Calculated properties

SrGa2Si2 in P-3m1, trigonal, (11-20) surface plane, film 8.4 angstroms in thickness by HSE (remark: doubtful: it includes the strain energy of another functional's geometry) -> surface energy 0.67 J/m^2
InFeF3 in Pm-3m, cubic, Fe-site Rh, substituted fraction x = 1/7 by GGA-PBEsol (remark: doubtful) -> near-Fermi-level density of states (DOS, window half-width ≈ 0.4 eV) 0.545 states/eV per atom, spin polarisation near the Fermi level -98.34 %, net spin magnetisation per cell 23 μB, maximum spin magnetic moment on a single atom 3.575 μB
Al3BN2P2 in P3m1, trigonal, (11-20) surface plane, film 6.6 angstroms in thickness by vdW-DF-cx (remark: doubtful: it includes the strain energy of another functional's geometry) -> surface energy 0.98 J/m^2
HfTi3Ge2Si6 in C2, monoclinic, neutral missing Ge atom (10-fold site), cell size N_atoms = 36 by HSEsol -> near-Fermi-level density of states (DOS, window half-width ≈ 0.4 eV) 0.329 states/eV per atom
vanadium(III) oxyfluoride (VOF) in P4_12_12, tetragonal, (001) surface plane, film 12.1 angstroms in thickness by GGA-PBEsol -> work function Φ 3.39 eV
Sr2CaNAs in Imma by HSE12s -> computed widest band gap in the vicinity of the Fermi level 1.123 eV, computed HOMO-LUMO gap 1.123 eV
SrMg2Au in Cmcm by MACE-MPA-0 (machine-learned potential) -> G_VRH 18.71 GPa, E_VRH 46.25 GPa, Voigt-Reuss-Hill Poisson ratio ν_VRH 0.236, speed of sound (longitudinal, polycrystalline) 3.231 km/s, S-wave velocity of the polycrystalline material 1.899 km/s, θD from the mean sound velocity 209.8 K
K2Li2ThS4 in C2/m, (010) surface, 6.2 Å film by GAM -> E_vac − E_VBM 3.07 eV
MgSc2Zn in Fm-3m by BEEF-vdW -> cell volume per atom 20.9 Å^3/atom
Y2CuNi3Ge4 in P-4m2, As substituting for Ge (site 2 of 3), 1 in 12 by PET-MAD-S 1.6 (machine-learned potential) -> energy of substitution -0.14 eV
BaAs2P in C2/m, (001) surface, 9.0 Å film by HSE -> E_vac − E_VBM 2.53 eV
Na2Li2HfO4 in C2/m, monoclinic, neutral missing O atom (4-fold site), 27-atom supercell, elemental reference states by GGA-PBEsol -> E_form 6.19 eV
CaO2 in Pa-3 by LDA -> computed band gap Eg 3.45 eV
SrAl2TiO6 in C2/c, monoclinic, (001) surface plane, film 8.3 angstroms in thickness by TM (remark: doubtful: it includes the strain energy of another functional's geometry) -> surface energy 1.18 J/m^2
Zr2Pt2Ga in C2/c, (100) surface, 8.8 Å film by GGA-PBEsol -> surface energy 2.07 J/m^2
TiMnO4 in I-4m2, tetragonal, (100) surface plane, film 7.4 angstroms in thickness by r²SCAN -> E_vac − E_VBM 6.87 eV
La3Rh2NiSn3 in P-62m by r²SCAN -> E_form -0.85 eV atom⁻¹
D019 TiCo3, (10-10) surface plane, film 8.7 angstroms in thickness by GGA-PBEsol -> work function Φ 4.29 eV
trirutile lithium hexafluorogermanate, (101) surface plane, film 8.1 angstroms in thickness by N12 (remark: doubtful: it includes the strain energy of another functional's geometry) -> surface energy 0.22 J/m^2
LaHf2Zn9 in R-3m by r²SCAN -> a-axis lattice constant 5.277 angstrom, c-axis length 25.15 angstrom
RbLaSe2 in R-3m, rhombohedral, (11-20) surface plane, film 4.4 angstroms in thickness by GGA-PBEsol -> computed band gap Eg 2.66 eV
LaY4Al5 in P4/mmm, tetragonal, (101) surface plane, film 10.6 angstroms in thickness by GGA-PBEsol -> work function Φ 3.43 eV
Ir2NiO6 in P4_2/mnm, tetragonal, (001) surface plane, film 18.5 angstroms in thickness by GGA-PBEsol -> mean nearest-neighbour distance 1.886 angstrom, vertical distance between the film's topmost and bottommost nuclei 18.35 angstrom, smallest interatomic separation 1.749 angstrom
RaZnPF in P4/nmm, tetragonal, (100) surface plane, film 8.3 angstroms in thickness by GGA-PBEsol -> computed band gap Eg 1.07 eV
LaAl3S6 in R3, rhombohedral by OFR2 -> directionally averaged hole effective mass (harmonic mean) 0.602 m_0
ScHfCuGa in F-43m, cubic, (110) surface plane, film 6.9 angstroms in thickness by r²SCAN -> surface energy 1.51 J/m^2
MnPt4Fe5 in P4/m, tetragonal by LDA -> near-Fermi-level density of states (DOS, window half-width ≈ 0.4 eV) 1.034 states/eV per atom, spin polarisation near the Fermi level -26.29 %, maximum spin magnetic moment on a single atom 3.217 μB
InGaAl2P4 in R3m, rhombohedral, P-site Si (next to 3 Al and 1 Ga), substituted fraction x = 1/16 by GGA-PBEsol (remark: doubtful: the moment doesn't fit the electron count, so bands are partly filled on this k-mesh) -> net spin magnetisation per cell 0.552 μB, maximum spin magnetic moment on a single atom 0.065 μB
La4Sc, (110) surface slab, ≈8-Å-thick layer, film plane {100} in the underlying cubic frame, outermost La exchanged for Lu by r²SCAN -> near-Fermi-level density of states (DOS, window half-width ≈ 0.2 eV) 2.097 states/eV per atom
MgCdSSe in Pmn2_1, orthorhombic, (100) surface plane, film 10.4 angstroms in thickness by MGGAC -> E_vac − E_CBM 3.38 eV
Co2HfSi2 in I4/mmm, tetragonal, Si-site Cu, substituted fraction x = 1/10 by r²SCAN -> near-Fermi-level density of states (DOS, window half-width ≈ 0.4 eV) 0.492 states/eV per atom
B2 MoW in Pm-3m, Pb substituting for Mo, 25% Pb by GGA-PBEsol -> near-Fermi-level density of states (DOS, window half-width ≈ 0.4 eV) 0.926 states/eV per atom